Simulation summary

With scalar-relativistic MP2, we obtain for an isolated system of one neutral zinc atom and one neutral osmium atom (lowest potential curve found, separated-atom asymptote set to zero) (remark: not checked against measurements; lacks spin-orbit coupling, which matters here) a pair potential V(r) at r = 1.6 Å of 10.92 eV, a pair potential V(r) at r = 1.8 Å of 4.065 eV, a pair potential V(r) at r = 2 Å of 1.056 eV, a pair potential V(r) at r = 2.2 Å of -0.102 eV and a pair potential V(r) at r = 2.4 Å of -0.368 eV.
Calculations on an isolated pair of neutral Be and Ga atoms (lowest electronic state found, relative to the separate atoms) with scalar-relativistic ωB97M-V (remark: not checked against measurements) yield a pair potential V(r) at r = 1.4 Å of 6.124 eV, a pair potential V(r) at r = 1.5 Å of 4.151 eV, a pair potential V(r) at r = 1.6 Å of 2.799 eV, a pair potential V(r) at r = 1.8 Å of 1.069 eV, a pair potential V(r) at r = 2 Å of 0.089 eV and a pair potential V(r) at r = 2.2 Å of -0.312 eV.
Calculations on an isolated system of one neutral silicon atom and one neutral arsenic atom (lowest potential curve found, separated-atom asymptote set to zero) with scalar-relativistic CCSD(T) (remark: not checked against measurements) yield a pair potential V(r) at r = 1.8 Å of -1.685 eV and a pair potential V(r) at r = 2 Å of -2.927 eV.
With scalar-relativistic r2SCAN, we obtain for an isolated pair of neutral C and Cd atoms (lowest electronic state found, relative to the separate atoms) (remark: not checked against measurements) a pair potential V(r) at r = 0.15 Å of 9487.3 eV, a pair potential V(r) at r = 0.2 Å of 5575.3 eV, a pair potential V(r) at r = 0.25 Å of 3497.8 eV, a pair potential V(r) at r = 0.3 Å of 2290.3 eV, a pair potential V(r) at r = 0.35 Å of 1565.9 eV and a pair potential V(r) at r = 0.4 Å of 1115.6 eV.
Calculations on an isolated pair of neutral F and Si atoms (lowest electronic state found, relative to the separate atoms) with scalar-relativistic LDA (remark: not checked against measurements) yield a pair potential V(r) at r = 0.8 Å of 71.35 eV, a pair potential V(r) at r = 0.9 Å of 36.52 eV, a pair potential V(r) at r = 1 Å of 16.47 eV, a pair potential V(r) at r = 1.1 Å of 5.136 eV, a pair potential V(r) at r = 1.2 Å of -1.166 eV and a pair potential V(r) at r = 1.3 Å of -4.562 eV.
With scalar-relativistic Hartree-Fock, we obtain for an isolated system of one neutral copper atom and one neutral lutetium atom (lowest potential curve found, separated-atom asymptote set to zero) (remark: not checked against measurements) a pair potential V(r) at r = 0.35 Å of 7353.6 eV, a pair potential V(r) at r = 0.4 Å of 4934.3 eV, a pair potential V(r) at r = 0.45 Å of 3425.5 eV, a pair potential V(r) at r = 0.5 Å of 2447.1 eV, a pair potential V(r) at r = 0.6 Å of 1311.3 eV and a pair potential V(r) at r = 0.7 Å of 711.1 eV.
With scalar-relativistic ωB97M-V, we obtain for an isolated system of one neutral krypton atom and one neutral lead atom (lowest potential curve found, separated-atom asymptote set to zero) (remark: not checked against measurements; lacks spin-orbit coupling, which matters here) a pair potential V(r) at r = 1.1 Å of 177.3 eV, a pair potential V(r) at r = 1.2 Å of 119.0 eV, a pair potential V(r) at r = 1.3 Å of 81.37 eV, a pair potential V(r) at r = 1.4 Å of 56.32 eV, a pair potential V(r) at r = 1.5 Å of 39.27 eV and a pair potential V(r) at r = 1.6 Å of 27.50 eV.
Calculations on an isolated pair of neutral Li and C atoms (lowest electronic state found, relative to the separate atoms) with scalar-relativistic LDA (remark: not checked against measurements) yield a pair potential V(r) at r = 0.05 Å of 3907.4 eV, a pair potential V(r) at r = 0.07 Å of 2527.5 eV, a pair potential V(r) at r = 0.1 Å of 1548.2 eV, a pair potential V(r) at r = 0.125 Å of 1118.7 eV, a pair potential V(r) at r = 0.15 Å of 845.4 eV and a pair potential V(r) at r = 0.2 Å of 521.1 eV.
Calculations on an isolated pair of neutral He and Hf atoms (lowest electronic state found, relative to the separate atoms) with scalar-relativistic ωB97M-V (remark: not checked against measurements; lacks spin-orbit coupling, which matters here) yield a pair potential V(r) at r = 0.6 Å of 138.6 eV, a pair potential V(r) at r = 0.7 Å of 83.01 eV, a pair potential V(r) at r = 0.8 Å of 52.13 eV, a pair potential V(r) at r = 0.9 Å of 33.64 eV, a pair potential V(r) at r = 1 Å of 21.90 eV and a pair potential V(r) at r = 1.1 Å of 14.22 eV.
With scalar-relativistic LDA, we obtain for a system of two uncharged Ne atoms in free space (lowest potential curve found, separated-atom asymptote set to zero) (remark: the same calculation in r2SCAN missed its lab check on noble gases' repulsion below 80 eV) a pair potential V(r) at r = 1.4 Å of 5.488 eV, a pair potential V(r) at r = 1.5 Å of 3.366 eV, a pair potential V(r) at r = 1.6 Å of 2.044 eV, a pair potential V(r) at r = 1.8 Å of 0.717 eV, a pair potential V(r) at r = 2 Å of 0.221 eV and a pair potential V(r) at r = 2.2 Å of 0.046 eV.
With scalar-relativistic LDA, we obtain for an isolated system of one neutral selenium atom and one neutral platinum atom (lowest potential curve found, separated-atom asymptote set to zero) (remark: not checked against measurements; lacks spin-orbit coupling, which matters here) a pair potential V(r) at r = 1.8 Å of -2.472 eV and a pair potential V(r) at r = 2 Å of -5.045 eV.
Calculations on an isolated system of one neutral copper atom and one neutral mercury atom (lowest potential curve found, separated-atom asymptote set to zero) with scalar-relativistic PBE0 (remark: not checked against measurements) yield a pair potential V(r) at r = 2.4 Å of -0.300 eV.
With scalar-relativistic LDA, we obtain for an isolated pair of neutral Rb and Sn atoms (lowest electronic state found, relative to the separate atoms) (remark: not checked against measurements) a pair potential V(r) at r = 1.3 Å of 68.96 eV, a pair potential V(r) at r = 1.4 Å of 47.70 eV, a pair potential V(r) at r = 1.5 Å of 33.04 eV, a pair potential V(r) at r = 1.6 Å of 22.90 eV, a pair potential V(r) at r = 1.8 Å of 10.96 eV and a pair potential V(r) at r = 2 Å of 5.118 eV.
With scalar-relativistic ωB97M-V, we obtain for an isolated system of one neutral magnesium atom and one neutral copper atom (lowest potential curve found, separated-atom asymptote set to zero) (remark: not checked against measurements) a pair potential V(r) at r = 0.15 Å of 11622.4 eV, a pair potential V(r) at r = 0.2 Å of 6662.9 eV, a pair potential V(r) at r = 0.25 Å of 4254.7 eV, a pair potential V(r) at r = 0.3 Å of 2785.0 eV, a pair potential V(r) at r = 0.35 Å of 1876.8 eV and a pair potential V(r) at r = 0.4 Å of 1308.4 eV.
With scalar-relativistic r2SCAN, we obtain for an isolated pair of neutral Mo and Tc atoms (lowest electronic state found, relative to the separate atoms) (remark: not checked against measurements) a pair potential V(r) at r = 0.3 Å of 10720.6 eV, a pair potential V(r) at r = 0.35 Å of 7312.6 eV, a pair potential V(r) at r = 0.4 Å of 5161.3 eV, a pair potential V(r) at r = 0.45 Å of 3620.5 eV, a pair potential V(r) at r = 0.5 Å of 2614.4 eV and a pair potential V(r) at r = 0.6 Å of 1476.3 eV.
With scalar-relativistic ωB97M-V, we obtain for an isolated system of one neutral chromium atom and one neutral niobium atom (lowest potential curve found, separated-atom asymptote set to zero) (remark: not checked against measurements) a pair potential V(r) at r = 0.25 Å of 10106.9 eV, a pair potential V(r) at r = 0.3 Å of 6711.1 eV, a pair potential V(r) at r = 0.35 Å of 4465.3 eV, a pair potential V(r) at r = 0.4 Å of 3098.1 eV, a pair potential V(r) at r = 0.45 Å of 2225.1 eV and a pair potential V(r) at r = 0.5 Å of 1630.6 eV.